Formula & Space group & Functional & DOS at E$_F$ with SOC [per eV per atom] \\
\hline
Ti5ZnSb2 & I4/mcm & DFT-r2SCAN & 0.69 \\